one Mo atom on a free-standing h-BN sheet, one layer thick, with a 21.8° grain boundary built from 5-7 dislocation cores with B-B bonds by rev-vdW-DF2 on r2SCAN+rVV10 geometries (remark: not checked against measurements; assumes that the spin changes freely) => out-of-plane diffusion barrier across the sheet from the top side, from the landing site 2.36 eV, energy barrier for penetration through the sheet from below, measured from the landing site 2.16 eV
Nb adatom on a free-standing 1H-WSe2 monolayer containing a single top-layer Se vacancy by r2SCAN+rVV10 (remark: not checked against measurements; the top is a crossing of two electronic states; from below, a trap on the path costs more to leave; assumes that the spin changes freely) => out-of-plane diffusion barrier across the sheet from the top side, from the landing site 4.03 eV, energy barrier for penetration through the sheet from below, measured from the landing site 1.44 eV
single antimony atom on free-standing graphene with a triple vacancy by RPBE on r2SCAN+rVV10 geometries (remark: not checked against measurements; leaving the opening costs more) => ΔE‡ for passage through the sheet, relative to the landing site 2.34 eV
one Cs atom on free-standing pristine monolayer h-BN by HSE06+rVV10 on r2SCAN+rVV10 geometries (remark: not checked against measurements) => ΔE‡ for passage through the sheet, relative to the landing site 13.96 eV